Simulation summary

With r2SCAN+D3(BJ), we obtain for orthorhombic AlYO3 a static permittivity of 16.3. As measured, AlYO3 (Pnma) has a static permittivity of 16 (300 K, at 10 GHz).

With r2SCAN+rVV10, we obtain for CoNi2Ga (P4/mmm) (-2% uniaxial strain along [001]) a volume of 11.2 Å³ per atom.

Calculations on PtTiSi (No. 189) with PET-MAD-S 1.6 (machine-learned potential) (remark: without LO-TO splitting) yield a top optical phonon of 404 cm⁻¹.

Calculations on wurtzite InN (No. 186) (-0.8% uniaxial strain parallel to [11-20]) with GFN1-xTB (tight binding) yield a lowest optical phonon at the zone centre (negative if imaginary) of 67.77 cm⁻¹.

With PBEsol, we obtain for IrTiTa2 (No. 225) a volume of 15.9 Å³ per atom.

Calculations on GaPtV2 (No. 123) with MACE-MPA-0 (machine-learned potential) yield a bulk modulus of 168 GPa.

With PET-MAD-S 1.6 (machine-learned potential), we obtain for Hf2TiSe3S3 (P1) (remark: doubtful: it includes the strain energy of another functional's geometry) an energy of mixing from Hf2TiSe6 and Hf2TiS6 in the R-3 structure of 2.097 meV/atom.

With LDA+SOC, we obtain for Fr2S3 (No. 36) (remark: doubtful: it includes the strain energy of another functional's geometry) an energy of formation of -0.88 eV per atom.